hybrid DFT (HSE06) gives Ag3Ge5P6 (I-43m, no. 217) a calculated band gap of 0.9 eV. Experiment gives it a band gap of 0.76 eV (single crystal, p-type).

hybrid DFT (HSE06) gives CsBiCl4 (C2/c) a calculated band gap of 4.6 eV.

G0W0 with spin-orbit coupling predicts that Mg3ZnO4 (R-3m) has a calculated band gap of 6.2 eV.

hybrid DFT (HSE06) predicts that hexagonal MgRbF3 has a calculated band gap of 9.3 eV.

hybrid DFT (HSE06) predicts that AgPS (Pnma, no. 62) has a calculated band gap of 0.9 eV.

GW (G0W0@r2SCAN) predicts that ilmenite-type TiZnO3 (start: r²SCAN) has a calculated band gap of 5.2 eV. Experiment gives TiZnO3 (R-3) a band gap of 3.1 eV.

hybrid DFT (HSE06) gives Al8Mg8PO8N7 (P1, no. 1) a calculated band gap of 3.7 eV.

hybrid DFT (HSE06) predicts that NaBr (P63/mmc, no. 194) has a calculated band gap of 5.2 eV. Experimentally, NaBr (NaCl structure, Fm-3m) has a band gap of 7.5 eV (approximate value).